At the r2SCAN level, rhombohedral VNi<sub>3</sub>Se<sub>3</sub>S [R3m, no. 160] shows a S NQCC (absolute value) of 8.68 MHz and a frequency of the uppermost S NQR line of 4.34 MHz.
At the r2SCAN level, tetragonal Ni<sub>8</sub>Ge [I4/mmm, no. 139] shows a shear modulus G of 90.3 GPa, a Young's modulus of 237 GPa, a negative ratio of transverse to axial strain of 0.31, a volumetric mass density of 9.29 g cm⁻³, a bulk modulus B of 211 GPa and an A^U of 0.91.
At the r2SCAN+rVV10 level, orthorhombic GdTeBr [Pmmn, no. 59] shows an atomic volume of 35 A^3/atom.
According to r2SCAN, tetragonal MnTi<sub>4</sub>Sb<sub>2</sub> [I4/mcm, no. 140] has a 5p orbital population per Sb atom (occupied states) of 3.9 and a centroid of the occupied Sb 5p PDOS (E<sub>F</sub> = 0) of -3.22 eV.